Calculated properties

Within r2SCAN+rVV10, YPb2NaBr8 in P2/m is found to have an electron band mass of 0.72 m0.
Within r2SCAN meta-GGA, Ni6Ca3P5 in Pmmn is found to have a nearest-neighbour bond length d(Ni–P) of 2.21 Å and a nearest-neighbour bond length d(Ca–P) of 2.84 Å.
Zn2La6C in P2_1/c was studied in r2SCAN meta-GGA, where its nearest-neighbour bond length d(La–C) equals 2.58 Å and its nearest-neighbour bond length d(La–Zn) equals 3.09 Å.
RbK2AgF4 in Cmcm was studied in r2SCAN + spin-orbit coupling, where its r2SCAN E_g w/ SOC equals 3.08 eV.